Calculated properties

RbSr₂BiO₅ in Pnma by HSE06 hybrid DFT => theoretical minimum direct band gap 2.69 eV, bandgap calculated with spin–orbit coupling (SOC) 2.71 eV